DFT results

optB86b-vdW gives PtTaNbS₄Se₂ in Cm, no. 8 (remark: doubtful: it includes the strain energy of another functional's geometry) a mixing energy relative to PtNb₂S₄Se₂ and PtTa₂S₄Se₂ in the C2/m structure of -0.247 meV atom⁻¹.